Computed values

* TaAuAl (P4/nmm): PBEsol elastic stiffness coefficient c33 241.2 GPa, elastic stiffness coefficient c44 53.79 GPa, Voigt-Reuss-Hill Poisson ratio ν_VRH 0.350, polycrystalline longitudinal elastic wave velocity v_l 4.088 km/s, polycrystalline shear wave velocity 1.965 km/s, Debye characteristic temperature from elastic data 256.9 K
* CaAg2SiSe4 (I222): HSE06 E_form -0.80 eV/atom
* Ta2Ti2Cu3 (P3m1): PBEsol atomic volume 14.4 A^3/atom
* Mg2Zn2SeTe3 (Pm), Cl-on-Se substitution (Cl_Se), substituted fraction x = 1/4: r2SCAN calculated widest band gap in the vicinity of the Fermi level 1.493 eV, calculated energy of the lowest unoccupied state relative to the highest occupied state 0.000 eV
* (0 0 1)-oriented Sr8Ca surface (I4/mmm), film thickness 8.8 Å: BLYP surface energy 0.41 J m-2
* MgV2O4 (I4_1/amd), Bi-on-vanadium substitution (Bi_V), substituted fraction x = 1/8: r2SCAN (remark: doubtful: the reference from which the result counts may be unsound) substitution energy 5.23 eV
* KCrO2 (potassium chromite) (P6_3/mmc), (11-20) facet, film thickness 7.6 Å: HSE06 (remark: not the ground state) IP 2.75 eV
* (1 0 0)-oriented Mg2SnSiP4 surface (I-4), film thickness 14.5 Å: MACE-MPA-0 (machine-learned potential) surface energy 0.94 J m-2
* L10 AuCu (P4/mmm): LDA density of states N(E) averaged over approximately E_F ± 0.4 eV 0.304 states/eV per atom
* Co4NiCu (P-6), Zn substituting for Cu, 1 in 6: PET-OMat-S (machine-learned potential) substitution energy -0.29 eV
* Mn3Fe2Co3 (Pmm2): rev-vdW-DF2 (remark: doubtful: it includes the strain energy of another functional's geometry) mixing energy relative to Mn3Fe5 and Mn3Co5 in the Pmm2 structure 1.755 meV/atom
* Y2PtSi3 (P6/mmm), Zr-on-Y substitution (Zr_Y) (next to 12 Si), substituted fraction x = 1/8: SCAN (remark: doubtful: it includes the strain energy of another functional's geometry) substitution energy 0.89 eV
* YZr11 (P6/mmm), Dy-on-Y substitution (Dy_Y), substituted fraction x = 1/4: PBEsol (remark: doubtful) substitution energy 0.02 eV
* (1 0 0)-oriented ZrPt7Si2 surface (I4/mmm), film thickness 6.0 Å: HSE06 density of states N(E) averaged over approximately E_F ± 0.2 eV 0.347 states/eV per atom
* (0 1 0)-oriented RhSbO4 surface (P2_1/c), film thickness 4.6 Å: SevenNet-l3i5 (machine-learned potential) surface energy 1.04 J m-2
* (1 1 0)-oriented Ga3As2Sb surface (Cmc2_1), film thickness 8.1 Å: HSE06 calculated min. direct gap 2.026 eV